DFT results

| Crystal | Symmetry | System | Functional | Remark | Result |
|---|---|---|---|---|---|
| AuAlTe₂ | I-42d, no. 122 | - | hybrid DFT (HSE06) | - | volume 30.0 Å³/atom |
| TiSn₃S₈ | P3m1, no. 156 | As_S defect (site 6 of 8), 1-in-24 replacement | DD-r2SCANH | doubtful: the k-mesh, or the interpolation on it, may be too coarse | computed largest E_g near the Fermi energy 0.780 eV; net spin magnetisation per cell 0.000 Bohr magnetons; maximum local spin moment 0.000 Bohr magnetons |
| TiNbCo16 | C2/m | - | PBEsol+DMFT | - | maximum dynamically screened moment of a d shell in the paramagnetic state 0.645 Bohr magnetons; largest instantaneous d-shell moment m_inst 1.739 Bohr magnetons; QP mass enhancement 2.013 |
| GaAlNAs(1 0 0) surface | Pmn2₁, no. 31 | thickness t = 13.9 Å | hybrid DFT (HSE06) | - | computed E_gap 1.28 eV |
| HfNbC | Cm, no. 8 | - | DFT (PBEsol) | - | heat of formation -0.60 eV atom⁻¹ |
| Y2TaNbO8 | P1 | F substituting for O (site 3 of 8), 1 in 24 | DFT (r2SCAN) | - | lattice parameter along the a axis 3.988 Å; lattice constant b 7.028 Å; c-axis lattice parameter 7.157 Å; avg. dopant–NN distance 2.074 Å; change in cell volume per atom 0.490 % |
| Co4Ni | I4/m | - | DFT (r2SCAN) | - | total magnetic moment per atom 1.62 μ_B/atom |
| Ba₂IrO₄ | P4/mmm, no. 123 | V_O× defect, pure-element reservoirs, 28-atom supercell | DFT (LDA) | not the ground state; doubtful: it includes the strain energy of another functional's geometry | energy of formation 4.04 eV |
| Na2TlPO4 | I-42m | - | SevenNet-l3i5 (machine-learned potential) | - | volume 15.3 Å³/atom |
| RbMgBO₃ | P2₁3, no. 198 | - | HSE12s | - | computed largest E_g near the Fermi energy 6.510 eV; computed energy gap between occupied and unoccupied states 6.510 eV |
| NbRuAl₂ | P4/mmm, no. 123 | - | mBEEF | - | DOS within ~0.4 eV of E_F 0.553 states/eV per atom |
| Lu₄Hf₃O₁₂ | P-1, no. 2 | Se_O defect (site 6 of 6), 1-in-24 replacement | r2SCAN0 | - | computed largest E_g near the Fermi energy 5.593 eV; computed energy gap between occupied and unoccupied states 5.593 eV |
| Ti₅CrRh₄(1 1 0) surface | P4/mmm, no. 123 | thickness t = 6.3 Å | DFT (PBEsol) | - | total magnetic moment per atom 0.22 μ_B/atom |
| PdNiGe | P31m, no. 157 | - | DFT (r2SCAN) | - | lattice parameter along the a axis 6.223 Å; c-axis lattice parameter 3.588 Å |
| Ag₂PdO₂(1 1 0) surface | C2/m, no. 12 | thickness t = 11.3 Å | DFT (PBEsol) | doubtful: the gap is so narrow that the bands may be crossed or inverted | computed E_gap 0.13 eV |
| ScPd2Cu | - | (100) film, about 10 Å thick ({110} on the underlying tetragonal axes), with Ag for the outermost Cu | DFT (PBEsol) | - | mean nearest-neighbour (NN) spacing 2.678 Å; out-of-plane distance between the outermost atoms 8.576 Å; first-neighbor distance from a substitutional site to the film's host atoms 2.781 Å |